cubic Nb (Im-3m) by SCAN => average DOS within approximately ±0.2 eV of the Fermi level 1.484 states/eV per atom, average v<sub>F</sub> 5.713 10⁵ m/s
orthorhombic PdNi<sub>2</sub> (Immm), +1.5% uniaxial deformation along [001], cell otherwise fixed by AM05 => magnetic moment 0.58 μ_B/atom
WSSe (P-3m1), +3% shear strain between [1-100] and [11-20] by GFN1-xTB (tight binding) => strain-induced change in total energy 4.131 meV per atom, shear stress σ<sub>s</sub> 2.456 GPa
rhodochrosite (CMnO3) (R-3c), biaxial ε∥ = -1%, (10-10) plane by GGA-PBE => maximum local spin moment 4.387 μB, strain-induced change in total energy 1.190 meV per atom, average in-plane stress (σ<sub>xx</sub> + σ<sub>yy</sub>)/2 (tensile > 0) -1.580 GPa; vs experimental value: unstrained CMnO3 (calcite, R-3c): ordered moment = 5 μB (for Mn)
zinc-blende AlP (F-43m) by r2SCAN meta-GGA (remark: without LO-TO splitting) => highest-frequency Γ mode without LO–TO splitting 439 cm⁻¹; vs experimental value: zone-centre TO phonon = 439 cm⁻¹ (sphalerite, 298 K)
LaPdCu4 (R3m), at 9 GPa by GGA-PBEsol => volume per atom 14.5 Å^3/atom
rhombohedral GaBAsSb (R3m) by PET-MAD-S 1.6 (machine-learned potential) (remark: doubtful: it relaxed to a cell whose proportions differ from the given one's by over 8%) => lowest zone-center optical phonon frequency (negative if imaginary) 26.64 cm⁻¹
orthorhombic Hf<sub>2</sub>SiN<sub>4</sub> (Imma), at the lattice parameters of Ge<sub>2</sub>SiN<sub>4</sub> by GGA-PBEsol => average nearest-neighbor distance 1.860 Å, mean first-shell distance ⟨R⟩ for the Hf site 1.982 Å
cubic Cu<sub>3</sub>AgBr<sub>4</sub> (P-43m) by GGA-PBEsol => bulk modulus K 49 GPa
orthorhombic TaNb<sub>2</sub>P<sub>3</sub> (Fdd2) by GGA-PBEsol => formation energy from the elements -1.09 eV atom⁻¹
cubic Ti<sub>3</sub>SiGe<sub>4</sub> (P-43m), at the lattice parameters of Sn<sub>3</sub>SiGe<sub>4</sub> by GGA-PBEsol => average nearest-neighbor distance 2.548 Å, mean distance between the titanium site and the 4 closest atoms 2.611 Å
monoclinic Si<sub>4</sub>C<sub>3</sub>Ge (Cm), under uniaxial strain of +2% in the [001] direction by optB88-vdW => average DOS within approximately ±0.2 eV of the Fermi level 0.115 states/eV per atom